- Sn5SiO12 (space group Cm): HSE06 (remark: doubtful: it includes the strain energy of another functional's geometry) ΔH_mix relative to SiO2 (Ibam) and SnO2 (Ibam) 56.00 meV atom⁻¹